Computed values

DFT-LDA gives the (311) surface of L12 Ni3Fe in Pm-3m (4.2 Å film) an electronic density of states near the Fermi level (within about 0.2 eV) of 1.088 states/eV per atom, an electron spin polarization in an energy window around EF of -68.21 % and a largest on-site spin moment of 3.047 Bohr magnetons. PBEsol+SOC predicts that NbMnRuIr in F-43m has an electronic density of states near the Fermi level (within about 0.2 eV) of 0.411 states/eV per atom, a largest on-site spin moment of 3.611 Bohr magnetons and a largest orbital moment magnitude on any atom of 0.036 Bohr magnetons. HSE gives a (001) slab of CaMgGe in Pnma (8.3 Å film) an E_vac − E_VBM of 2.7 eV. DFT-LDA gives BaFe2C2 in I4/mmm an electronic density of states near the Fermi level (within about 0.4 eV) of 0.716 states/eV per atom. TASK predicts that HoH3O3 in P63/m has a largest on-site spin moment of 3.886 Bohr magnetons. DD-r2SCANH predicts that Te incorporated on the S sublattice in wurtzite zinc sulfide (25% Te) has a calculated widest gap in the density of states around EF of 1.785 eV and a calculated energy of the lowest unoccupied state relative to the highest occupied state of 1.785 eV. Experimentally, undoped ZnS (2H, P63mc) has a band gap of 3.91 eV (2 K, gap at Gamma). GGA-PBEsol gives Sr2Pt4CuAl3 in P-4m2 an electronic density of states near the Fermi level (within about 0.4 eV) of 0.451 states/eV per atom. GGA-PBEsol predicts that a neutral Si vacancy defect (next to 4 Si) in ordered Sn0.5Ge0.125Si0.375 in R3m (32-atom cell) has an average outward relaxation of the first-neighbor shell around the defect of -0.454 Å and a displacement d_max of the most displaced host atom of 1.458 Å. HSE predicts that neutral Ar at an interstitial site in AuSb in Fm-3m (32-atom cell, Sb-rich) (remark: doubtful: it includes the strain energy of another functional's geometry) has a formation energy E_f of 2.8 eV. WC predicts that a (10-10) slab of CaAg2In in P63/mmc (4.1 Å film) (remark: doubtful: it includes the strain energy of another functional's geometry) has a surface energy σ of 1.1 J/m^2. HSE predicts that a (100) slab of YPt3As in I4mm (10.0 Å film) has a calculated Eg of 0.0 eV. r²SCAN predicts that the (001) surface of NbPtGe in Pnma (3.7 Å film) has an electron work function of 4.3 eV.